1. C5H4N2O3S2 [P-1, triclinic], P = 1 GPa: HISS conduction-band effective mass 2.24 m_e
2. NaAgI6 [P-1, triclinic]: AM05 (remark: doubtful: it relaxed to a cell whose proportions differ from the given one's by over 8%) conduction-band effective mass 0.83 m_e